Calculated properties

Q: What does r2SCAN meta-GGA give for chalcopyrite copper aluminum disulfide?
A: The clamped-ion permittivity ε∞ computed with the r2SCAN functional is 6.00.

Q: What does r2SCAN meta-GGA give for inverse Heusler CoMn2Si [F-43m]?
A: The magnetization M is 0.75 μB/atom.